{"formula": "Se2S", "sg": "C2", "xc": "r2SCAN+D3(BJ)", "remark": "doubtful: it includes the strain energy of another functional's geometry", "mixing energy relative to S and Se in the P3121 structure [meV atom⁻¹]": 27.29}
{"formula": "MnS", "sg": "R-3m", "case": "Se-for-S substitution (Se_S), 1 in 14", "xc": "DFT (PBEsol)", "energy of substitution [eV]": 0.5}
{"formula": "CoIr", "sg": "P4/mmm", "xc": "DFT (LDA)", "magnetization M [μB per atom]": 0.5}
{"formula": "Ga4Bi3Sb", "sg": "I4mm", "case": "Ge-for-Bi substitution (Ge_Bi) (site 2 of 2), 1 in 12", "xc": "DFT (PBE)", "remark": "doubtful", "DOS within ~0.4 eV of EF [states/eV per atom]": 0.344}
{"formula": "In5P4As", "sg": "R3m", "case": "(11-20) slab, 6.4 Å film", "xc": "DFT (PBE)", "ionization energy [eV]": 5.2}
{"formula": "Mn3Ir", "sg": "P63/mmc", "case": "(0001) surface, 8.0 Å film", "xc": "DFT (PBEsol)", "remark": "doubtful", "mean nearest-neighbour (NN) spacing [Å]": 2.352, "slab thickness between the outermost nuclei [Å]": 5.985, "separation of the closest pair of atoms [Å]": 2.308}
{"formula": "TiCrSe2", "sg": "P-3m1", "case": "(10-10) slab, 12.7 Å film", "xc": "DFT (PBE)", "vacuum work function [eV]": 4.4}
{"formula": "Ba2TiSnO6", "sg": "Fm-3m", "xc": "DFT (LDA)", "theoretical largest Eg near the Fermi energy [eV]": 3.179, "theoretical occupied-unoccupied gap [eV]": 3.179}
{"formula": "LiZn3", "sg": "P63/mmc", "case": "(0001) surface, 6.6 Å film", "xc": "DFT (LDA)", "remark": "doubtful: it includes the strain energy of another functional's geometry", "surface energy γ [J m⁻²]": 1.1}
{"formula": "In3GaTeSe3", "sg": "P3m1", "case": "Br-for-Te substitution (Br_Te), 1 in 4", "xc": "r2SCAN+D3(BJ)-ATM+SOC", "remark": "doubtful: it includes the strain energy of another functional's geometry", "energy of substitution [eV]": 0.0}
{"formula": "NiPtAg6Cu8", "sg": "Pm", "xc": "DFT (PBEsol)", "theoretical energy gap [eV]": 0.0}
{"formula": "TaNbSb2", "sg": "Imm2", "case": "(010) slab, 9.3 Å film", "xc": "MS2", "remark": "doubtful: it includes the strain energy of another functional's geometry", "surface energy γ [J m⁻²]": 2.0}
{"formula": "LiSrTiH6", "sg": "F-43m", "case": "Ni-for-Li substitution (Ni_Li), 1 in 4", "xc": "DFT (PBE)", "remark": "doubtful: the moment doesn't fit the electron count, so bands are partly filled on this k-mesh", "net spin magnetic moment per cell [μ_B]": 6.417, "highest spin magnetic moment among all atomic sites [μ_B]": 1.011}
{"formula": "Al5GaN4P2", "sg": "P31m", "xc": "DFT (PBEsol)", "cell volume per atom [Å^3/atom]": 13}
{"formula": "ThIrCd", "sg": "P-62m", "xc": "optB88-vdW", "DOS within ~0.4 eV of EF [states/eV per atom]": 0.721}
{"formula": "MgZn2O3", "sg": "P6_3mc", "case": "neutral Mg vacancy (V_Mg), 48-atom cell", "xc": "DFT (PBEsol)", "remark": "doubtful: the moment doesn't fit the electron count, so bands are partly filled on this k-mesh", "net spin magnetic moment per cell [μ_B]": 1.52, "highest spin magnetic moment among all atomic sites [μ_B]": 0.322}
{"formula": "Si6C5Ge", "sg": "Cm", "case": "neutral Cu at an interstitial site (Cu_i), 24-atom cell", "xc": "DFT (PBE)", "DOS within ~0.4 eV of EF [states/eV per atom]": 0.123}
{"formula": "SnPtS4", "sg": "P2/m", "xc": "PET-MAD-S 1.6+D3(BJ) (machine-learned potential)", "remark": "without LO-TO splitting", "maximum zone-center phonon frequency (no LO-TO splitting) [cm^-1]": 338}
{"formula": "Cu3Sn", "sg": "P6_3/mmc", "case": "Zn-for-Sn substitution (Zn_Sn), 1 in 6", "xc": "DFT (PBEsol)", "energy of substitution [eV]": 0.0}
{"formula": "CdAg", "sg": "P-6m2", "case": "(11-20) slab, 6.0 Å film", "xc": "PBE+D3", "remark": "doubtful: it includes the strain energy of another functional's geometry", "surface energy γ [J m⁻²]": 1.2}
{"formula": "SrB6", "sg": "Pm-3m", "case": "(110) surface, 5.9 Å film", "xc": "SevenNet-0+D3(BJ) (machine-learned potential)", "surface energy γ [J m⁻²]": 2.6}
{"formula": "TiPdSi2", "sg": "Pmn2_1", "xc": "MACE-MPA-0 (machine-learned potential)", "cell volume per atom [Å^3/atom]": 14}
{"formula": "Sn5Ge4Si", "sg": "Cm", "case": "Sb-for-Sn substitution (Sb_Sn) (site 3 of 5), 1 in 15", "xc": "DFT (r2SCAN)", "DOS within ~0.4 eV of EF [states/eV per atom]": 0.134}
{"formula": "alpha-ScHO2", "sg": "Pnma", "case": "neutral Sc vacancy, 32-atom cell, from the pure elements", "xc": "DFT (LDA)", "remark": "doubtful: it includes the strain energy of another functional's geometry", "energy of formation [eV]": 14.5}